DFT results

HgBeTe2 [I-42d], carriers: both; HSE; HSE06 electron effective mass along the lightest direction 0.16 mₑ; maximum eigenvalue of the electron effective mass tensor at the HSE06 level 0.30 mₑ; density of states effective mass for electrons m_de with the HSE06 hybrid functional 0.20 mₑ; assured electron density-of-states effective mass (HSE06) 0.15 mₑ; n-type Fermi surface complexity factor N_v*K* from HSE06 1; assured n-type complexity factor calculated with the HSE06 hybrid functional 0.9